When the Si-C pair (SiC–CSi) in 4H-SiC (4H polytype, charge state +1, point group Cs) is calculated with RPBE at r²SCAN's lattice, the mean C–C distance (defect C to 3 neighbours, 96-site cell, 1 k-point) is 1.644 Å and the Si–C bond length at the defect (96-site supercell, single k-point) is 1.850 Å.